First-principles data

## Sr4V3TcO12 (space group Im-3m)
r2SCAN+U results
mean atomic volume: 12 Å^3/atom

## Br2 Cl2 Nb1 (space group Immm, No. 71)
HSE results
computed band gap: 2.0 eV

## Nb1 Ni1 P1 (space group P-62m, No. 189)
r²SCAN results
modulus of elasticity in shear: 93.3 GPa
E-modulus: 246 GPa

## calcite-type vanadium borate, element: V
PBEsol+U+V (U and V by linear response) results
largest atomic magnetic moment from PBEsol+U+V: 1.61 Bohr magnetons

## V1 Zn3 (space group P4/mmm, No. 123)
r²SCAN results
modulus of elasticity in shear: 70 GPa
E-modulus: 172 GPa

## Ba1 O9 V4 (space group P2/c, No. 13)
r2SCAN+U results
formation energy: -2.7 eV/atom

## Al1 V1 (space group Cmmm, No. 65)
r²SCAN results
formation energy: -0.3 eV/atom

## alpha-tantalum oxyphosphate, temperature: 1200
PET-MAD, by classical dynamics at 300 K results
linear CTE at room temperature (MD, universal potential): 6.4 10⁻⁶/K

## F11 K2 Tc2 (space group I4/mmm, No. 139)
r²SCAN results
computed band gap: 0.0 eV

## rhodium vanadate (space group P-1, No. 2)
r²SCAN results
crystallographic density Dx: 6.07 g/cc
energy above the lowest-energy combination of other phases: 31 meV atom⁻¹
cohesive energy per atom: 5.40 eV/atom

## F7 Pb2 (space group I4/m, No. 87)
r2SCAN+rVV10 results
mean atomic volume: 15 Å^3/atom

## K3 O2 Rb1 (space group P4/nmm, No. 129)
r²SCAN results
mean atomic volume: 23 Å^3/atom